With DFT-PBEsol, we obtain for In$_\text{Si}$ (site 3 of 8) in SnGeSi$_4$ in Cm, no. 8 (1 in every 24 substituted) a substitutional energy of 0.91 eV.
Calculations on Te substituting for As in InAs in P3m1 (1 in 18) with PBE+D3 (remark: doubtful: it includes the strain energy of another functional's geometry) yield a substitutional energy of 0.15 eV.
With DFT-r2SCAN, we obtain for Cl substituting for O (site 3 of 4) in SrCaIr3O8 in R3m (1 in 16) (remark: doubtful: it includes the strain energy of another functional's geometry) a substitutional energy of 1.76 eV.
Calculations on Br substituting for Te in TaMoS2Te2 in P-6m2 (1 in 8) with DFT-PBE (remark: doubtful: it includes the strain energy of another functional's geometry) yield a substitutional energy of -1.44 eV.
Calculations on Nb substituting for Ti in TiMoS3Se in P3m1 (1 in 4) with MACE-MPA-0 (machine-learned potential) (remark: doubtful: it includes the strain energy of another functional's geometry) yield a substitutional energy of 0.32 eV.
With DFT-PBE, we obtain for Nb substituting for W in tetragonal WSi2 in I4/mmm (under +2% of biaxial strain in the (001) plane, 1 in 9) (remark: doubtful: it includes the strain energy of another functional's geometry) a substitutional energy of -0.54 eV.
With vdW-DF-C09, we obtain for Hf$_\text{Ta}$ (8-fold site) in Ta$_2$Se in P4/nmm, no. 129 (1 in every 16 substituted) (remark: doubtful: it includes the strain energy of another functional's geometry) a substitutional energy of -1.18 eV.
Calculations on Cu$_\text{Co}$ in CaCo$_2$As$_2$ in I4/mmm, no. 139 (1 in every 10 substituted) with DFT-PBEsol yield a substitutional energy of 0.67 eV.
Calculations on Ag$_\text{Cu}$ (5-fold site) in SrCu$_2$Sb$_2$ in Cmme, no. 67 (1 in every 12 substituted) with PET-OMat-S (machine-learned potential) yield a substitutional energy of 0.14 eV.
Calculations on O$_\text{H}$ in epsilon-ZrH$_2$ in I4/mmm, no. 139 (1 in every 32 substituted) with DFT (LDA) (remark: doubtful: it includes the strain energy of another functional's geometry) yield a substitutional energy of -3.99 eV.
With DFT-r2SCAN, we obtain for F substituting for O (site 3 of 4) in K6Si2O7 in P21/c (1 in 14) a substitutional energy of 1.47 eV.
With MACE-MPA-0 (machine-learned potential), we obtain for Si$_\text{B}$ in CsBe$_2$BO$_3$F$_2$ in R32, no. 155 (1 in every 4 substituted) (remark: doubtful) a substitutional energy of 1.94 eV.
With DFT-r2SCAN, we obtain for P$_\text{S}$ in CdMgSSe in Pmm2, no. 25 (1 in every 8 substituted) a substitutional energy of 2.96 eV.
With PET-MAD-S 1.6 (machine-learned potential), we obtain for Cl$_\text{S}$ (site 2 of 4) in BeZn$_3$S$_4$ in P3m1, no. 156 (1 in every 16 substituted) (remark: doubtful: the cell, or its vacuum, may be too small for this result) a substitutional energy of 0.75 eV.
With DFT-PBE, we obtain for Ga$_\text{Sn}$ in SnGe in R$\bar{3}$m, no. 166 (1 in every 14 substituted) (remark: doubtful: it includes the strain energy of another functional's geometry) a substitutional energy of 0.10 eV.
With PET-OMat-S (machine-learned potential), we obtain for Sb substituting for Si in 3C-SiC in F-43m (1 in 16) a substitutional energy of 3.35 eV.
With DFT-r2SCAN, we obtain for Sb$_\text{Si}$ in Si (1 in every 54 substituted) a substitutional energy of 1.10 eV.
Calculations on Cl$_\text{O}$ (next to 1 Ir and 2 Ti) in TiIrO$_4$ in Cmmm, no. 65 (1 in every 16 substituted) with DFT-PBE (remark: doubtful: it includes the strain energy of another functional's geometry) yield a substitutional energy of 2.13 eV.
With optB88-vdW, we obtain for Sb$_\text{Te}$ (site 5 of 7) in W$_2$Mo$_2$SeTe$_7$ in Pm, no. 6 (1 in every 14 substituted) (remark: doubtful: it includes the strain energy of another functional's geometry) a substitutional energy of 0.86 eV.
With DFT-r2SCAN, we obtain for Pt substituting for Pd in PdSbTe in P213 (1 in 8) (remark: doubtful: it includes the strain energy of another functional's geometry) a substitutional energy of -0.22 eV.
With SCAN, we obtain for Nb$_\text{Mo}$ in MoN$_2$ in P6$_3$/mmc, no. 194 (1 in every 8 substituted) (remark: doubtful: it includes the strain energy of another functional's geometry) a substitutional energy of -0.47 eV.
With DFT-PBE, we obtain for As$_\text{Sn}$ in NbSnS$_2$ in P6$_3$/mmc, no. 194 (1 in every 8 substituted) a substitutional energy of 0.62 eV.
Calculations on S$_\text{N}$ (3-fold site) in MgSiN$_2$ in P3m1, no. 156 (1 in every 18 substituted) with r2SCAN+D3(BJ) yield a substitutional energy of 2.48 eV.
With DFT-PBEsol, we obtain for Hg substituting for In (site 4 of 4) in In4GaAs5 in Cm (1 in 12) (remark: doubtful) a substitutional energy of 1.05 eV.
With DFT-PBE, we obtain for Al substituting for Ge in β-Ge3N4 in P63/m (1 in 12) a substitutional energy of -1.28 eV.
Calculations on Si substituting for P in CdSnPSb in R3m (1 in 7) with PBE+D3(BJ) (remark: doubtful: it includes the strain energy of another functional's geometry) yield a substitutional energy of 1.32 eV.
Calculations on Al$_\text{Si}$ (next to 2 Si, 3 Ti and 4 Zr) in ZrTiSi$_2$ in Pmn2$_1$, no. 31 (1 in every 16 substituted) with DFT-r2SCAN yield a substitutional energy of 0.80 eV.
With DFT-PBEsol, we obtain for Al$_\text{Ge}$ (site 4 of 4) in SiGe$_7$ in Cmm2, no. 35 ((110)-oriented, in-plane biaxial strain of -1%, 1 of 28 sites doped) a substitutional energy of 0.31 eV.
With DFT-PBEsol, we obtain for Pb$_\text{Li}$ in LiNbO3-type LiTaO$_3$ (1 in every 8 substituted) a substitutional energy of 4.56 eV.
Calculations on Cu$_\text{Ni}$ in rammelsbergite (NiAs$_2$) (1 in every 8 substituted) with DFT-PBEsol yield a substitutional energy of 1.17 eV.
With r2SCAN+D3(BJ), we obtain for As$_\text{Te}$ in InTe in P6$_3$/mmc, no. 194 (1 in every 16 substituted) (remark: doubtful) a substitutional energy of 1.02 eV.
With PBE+D3(BJ), we obtain for Te$_\text{As}$ (site 2 of 2) in Al$_4$PAs$_3$ in Pmm2, no. 25 (1 in every 12 substituted) (remark: doubtful: it includes the strain energy of another functional's geometry) a substitutional energy of 1.18 eV.